At the r2SCAN level, a complex of Hf-site W and Hf-site Lu in monoclinic hafnium oxide [No. 14] (defect charge of +1) (remark: such values missed their lab check, which had only other elements) shows an initial-state Hf 4f core-level binding energy shift relative to the pristine crystal for an atom 3.3 Å from the defect center of 0.39 eV, an initial-state Hf 4f core-level binding energy shift relative to the pristine crystal for an atom 4.4 Å from the defect center of 0.11 eV and an initial-state Hf 4f core-level binding energy shift relative to the pristine crystal for an atom 4.5 Å from the defect center of 0.03 eV.